Computed values

compound  symmetry  theory  total magnetic moment per atom [μ_B/atom]
Co3RhBi4  P-3m1  r2SCAN+rVV10  0.58
CuSeS3  P3m1  r2SCAN+rVV10  0.00
Pd5C3Bi  C2  r2SCAN+rVV10  0.00
NbGe3  Cmcm  r²SCAN  0.00